DFT results

We ran PBEsol on Ga10SbP7As2 in Pm and found that its mean distance from P to its 4 nearest neighbours is 2.377 Å and its mean distance from Sb to its 4 nearest neighbours is 2.550 Å. When Al6AsPN4 in Cm is calculated with PBE, the mean distance from P to its 4 nearest neighbours is 2.370 Å and the mean distance from As to its 4 nearest neighbours is 2.444 Å. When Ga2Al2NP3 in Cm is calculated with PBE, the mean distance from P to its 4 nearest neighbours is 2.371 Å. When Ag2SbPS6 in Cm is calculated with r2SCAN, the mean distance from P to its 4 nearest neighbours is 2.066 Å and the mean distance from Sb to its 4 nearest neighbours is 2.383 Å. When InAlP2 in Cm is calculated with r2SCAN, the mean distance from P to its 4 nearest neighbours is 2.463 Å.